Computed values

La₄CO₃ (No. 65) by DFT-r2SCAN → lowest principal value of ρe-ph at 300 K from the r2SCAN functional 24.67 μΩ-cm, ratio of the largest to the smallest principal resistivity calculated with r2SCAN 1.14, phonon-limited resistivity at 77 K from the Ziman formula (r2SCAN) 2.94 μΩ-cm, temperature coefficient of the phonon-limited resistivity at 300 K in r2SCAN 0.395 % per K, electron transport lifetime τtr at 300 K (Drude model, r2SCAN) 8.3 fs, r2SCAN plasma frequency 4.72 eV
Pr₂Pt₃Si₅ (No. 72) by DFT-r2SCAN → lowest principal value of ρe-ph at 300 K from the r2SCAN functional 27.77 μΩ-cm